| compound | case | functional | remark | Gibbs free energy increase at 25 °C between the two points that define the ωB97M-V barrier [kJ/mol] |
|---|---|---|---|---|
| the aqueous cleavage of the Ge-Si bond of GeH2(SiH3)-SiH3 (a cluster model of SiGe) by F⁻ | no further explicit waters, etchant at 1 mol/L, direct path with no adduct | B3LYP-D4/C-PCM | this method missed its lab check; rough, as its top isn't a saddle; with so few waters the barrier may be far off; ωB97M-V's barriers for Ge and SiGe are far above those from measured etch rates | 116.6 |